First-principles data

Zr2Ru3NiSi2Ge in Amm2 | DFT (LDA) (remark: doubtful: it includes the strain energy of another functional's geometry) | energy of mixing from Zr2Ru3NiSi3 and Zr2Ru3NiGe3 in the Amm2 structure: 21.30 meV/atom